Simulation summary

r²SCAN+D3(BJ)-ATM gives a neutral vacancy on the In sublattice (V_In) (next to 1 In, 2 S and 1 Se) in monoclinic In3GaSe2S2 (Cm, No. 8) (24 atoms per supercell, pure elements as reference) (remark: doubtful: it includes the strain energy of another functional's geometry) a formation energy of 3.81 eV.

PBEsol predicts that a neutral Sc antisite on the As site (Sc_As) in hexagonal Sc10Sb3As3 (P-62m, No. 189) (32 atoms per supercell, pure elements as reference) has a formation energy of 4.03 eV.

HSE06 gives a neutral Se vacancy (site 3 of 3) in Pb3SnSe4 (Pmn21) (32-atom cell, from the pure elements) (remark: doubtful: it includes the strain energy of another functional's geometry) a formation energy of 2.25 eV.

LDA gives a neutral Ni vacancy in V3Ni4Si4 (Immm) (33-atom cell, from the pure elements) (remark: doubtful: it includes the strain energy of another functional's geometry) a formation energy of 1.69 eV.

PBEsol gives a neutral vacancy on the Hf sublattice (V_Hf) in cubic HfRh3B (Pm-3m, No. 221) (35 atoms per supercell, pure elements as reference) a formation energy of 4.89 eV.

SOGGA gives a neutral vacancy on the Ga sublattice (V_Ga) (next to 3 P and 1 Sb) in triclinic In4Ga2P3Sb3 (P1, No. 1) (36 atoms per supercell, pure elements as reference) (remark: doubtful: it includes the strain energy of another functional's geometry) a formation energy of 1.83 eV.

PBEsol gives a neutral As vacancy (site 3 of 5) in Ga4BAs5 (R3m) (70-atom cell, from the pure elements) a formation energy of 2.79 eV.

PET-OMat-S (machine-learned potential) predicts that a neutral Se vacancy (site 1 of 4) in Mg3Al2Se6 (R3) (33-atom cell, from the pure elements) has a formation energy of 3.61 eV.